HfWCN (space group P3m1) by PBEsol → lattice constant a 2.970 Å, lattice constant c 5.760 Å